Computed values

isolated slab with 6 metal-atom layers built from bulk P42/nmc ZrO2 in the (001) orientation, Miller indices refer to a 3.6 × 3.6 × 5.2 Å cell, 2×1 supercell, clean surfaces by r²SCAN+rVV10 (remark: the same calculation in HSE06 missed its lab check; the k-mesh can miss a band edge) → ionisation energy (from the bulk band edge, mean of both faces) 8.11 eV
substrate-free HfO2 film 6 cation layers thick, cut parallel to the (100) plane of the monoclinic P21/c crystal, 27 Å² surface cell, each side modified by 1 × (−3 O, +2 N) by one-shot HSE06 on r²SCAN+rVV10 orbitals and geometries (remark: not checked against measurements; the k-mesh can miss a band edge) → ionisation energy (face with the higher vacuum level) 6.15 eV, ionisation energy (face with the lower vacuum level) 6.04 eV, electron affinity (face with the higher vacuum level) 2.59 eV, electron affinity (face with the lower vacuum level) 2.48 eV, calculated band gap (counting any surface states) 3.6 eV
unsupported 8-cation-layer (110) slab cleaved from ferroelectric o-Hf0.5Zr0.5O2 (Pca21), c-axis polarization, alternating hafnium and zirconium planes, NH3 uptake of 3 per 37 Å² per side by one-shot HSE06 on r²SCAN+rVV10 orbitals and geometries (remark: not checked against measurements; some molecules are loosely bound and turn easily; sensitive to the arrangement of H; the k-mesh can miss a band edge) → ionisation energy (mean of both faces) 5.96 eV, electron affinity (mean of both faces) 0.73 eV, calculated band gap (counting any surface states) 5.2 eV